Calculated properties

Task: estimate the r²SCAN+rVV10 result for a surface Mo atom (bonded to 10 Mo, and to O of the adsorbate; 0.1 Å above the adsorbate-free surface's top heavy atom) beside reacted WOCl4 (split into Cl3OW (on Mo) and Cl (on Mo)) on adsorbate-free Mo (110) facet (coverage 0.89 per nm²) (remark: other products may be lower).
Answer: shortest bond length Mo-Mo 2.58 Å, longest bond length Mo-Mo 3.22 Å and bond length Mo-O (to the adsorbate) 2.01 Å